When TiO2(112) (I41/amd) on tetragonal MgAs4(100) is calculated with r2SCAN+rVV10 with HSE06 band edges, the valence offset (film less substrate) is -3.16 eV and the conduction offset (film less substrate) is -0.967 eV. When tetragonal BaO2(110) on tetragonal NiSi3P4(100), coincidence cell 2 is calculated with r2SCAN+rVV10 with HSE06 band edges, the valence offset (film less substrate) is -0.618 eV and the conduction offset (film less substrate) is 2.33 eV.